Simulation summary

transition-state theory on r²SCAN+rVV10 run on glassy SnO2, reaction Sn-O + NH3 → Sn-NH2 + H-O of one molecule with one Sn-O bond, at one 2.07 Å bond picked as typical, with the attacked Sn bonded to 5 O, and the leaving O to 3 Sn at angles of 113° and 128° to the bond (remark: not checked against measurements; a learned potential made the glass; other bonds change too; may be several orders of magnitude too high; the search is unsure in glasses with a metal; the attacked bond doesn't fully break; includes a lasting rearrangement of the glass; no tunnelling or back reaction) finished: log₁₀ of the pseudo-first-order rate constant per bond in s⁻¹, in equilibrium with gas at 1 bar and 25 °C = -46.5